DFT results

PbBi2S4 (R-3m) by rVV10 → softest optical mode frequency at q = 0 (negative if unstable) 30.67 cm^-1
orthorhombic InAl$_3$P$_2$As$_2$ (Cmm2) by evGW@r²SCAN → theoretical band gap E$_g$ 2.06 eV
trigonal CuIn$_2$SnBi (P3m1), in the unit cell of AuIn$_2$SnBi by MACE-MPA-0 (machine-learned potential) → softest optical mode frequency at q = 0 (negative if unstable) 38.88 cm^-1
rhombohedral BaSrPdMg (R3m) by r²SCAN+SOC → cell volume per atom 38.5 A^3/atom
tetragonal ScZrAl (P4/nmm) by r2SCAN meta-GGA → unit-cell parameter a 3.124 Å, c-axis length 12.90 Å, density 4.304 g/cm3, ⟨d$_{NN}$⟩ 2.979 Å
trigonal NaInSe$_2$ (P-3m1), -1% isotropic strain within the (0001) plane by HISS → theoretical band gap E$_g$ 2.38 eV
monoclinic ordered LaAl$_{0.25}$Ga$_{0.75}$ (Cm), -2% isotropic strain within the (001) plane by CHGNet 0.3.0 (machine-learned potential) (remark: doubtful: it relaxed to a cell whose proportions differ from the given one's by over 8%) → cell volume per atom 28.1 A^3/atom
rhombohedral CaAgZn$_2$ (R-3m) by PET-OMat-S (machine-learned potential) (remark: without LO-TO splitting) → highest Γ-point phonon frequency 182 cm^-1